First-principles data

We ran DFT (r2SCAN) on Ce₂TaMoN₆ (No. 14) and found that its bulk resistivity times mean free path along the axis where the product is largest is 27.3 ×10⁻¹⁶ Ω m².